Simulation summary

(010)-oriented V3Mn surface (Cmmm), 4.2 Å thick film | DFT-PBE (remark: doubtful) | mean nearest-neighbour distance: 2.389 Å | distance between the top and bottom atomic planes of the slab: 2.077 Å | shortest interatomic contact: 2.323 Å
ordered GaP0.4As0.2Sb0.4 (Cm), neutral As-on-Sb antisite (site 1 of 2), 30-atom supercell, referenced to the pure elements | PBE+D3 (remark: doubtful: it includes the strain energy of another functional's geometry) | formation energy E_f: -0.58 eV